{"formula": "ZnTe5", "sg": "Cmmm", "xc": "HSE06", "computed band gap [eV]": 0.0}